Simulation summary

r²SCAN run on intermetallic Y12Co7 (No. 204) finished: density = 5.41 g/cm³, energy above competing phases = 87 meV/atom, cohesive energy = 4.34 eV/atom, states at Fermi level = 0.78 per eV per atom
r²SCAN+U run on KCr(CO3)2 (No. 148) finished: density = 2.93 g/cm³, energy above competing phases = -76 meV/atom
r²SCAN+rVV10 run on Zn4MnN4F (No. 82) finished: density = 5.61 g/cm³, cohesive energy = 3.60 eV/atom
GGA-PBE run on UTc2Sn (P63/mmc) finished: density = 11.34 g/cm³, cohesive energy = 5.92 eV/atom, states at Fermi level = 1.08 per eV per atom
r²SCAN+rVV10 run on Be2As2O7 (No. 147) finished: density = 3.11 g/cm³, energy above competing phases = 110 meV/atom, cohesive energy = 4.91 eV/atom
r²SCAN run on GdPtHg (P-62m) finished: density = 13.96 g/cm³, energy above competing phases = -43 meV/atom, cohesive energy = 4.29 eV/atom, states at Fermi level = 0.63 per eV per atom
r²SCAN+rVV10 run on Co2O2(OH)2·H2O (No. 1) finished: density = 4.27 g/cm³, energy above competing phases = 28 meV/atom, cohesive energy = 4.25 eV/atom
r²SCAN+rVV10 run on sodium magnesium sulfide (Na2MgS2) (No. 164) finished: density = 2.25 g/cm³, energy above competing phases = 136 meV/atom, cohesive energy = 3.36 eV/atom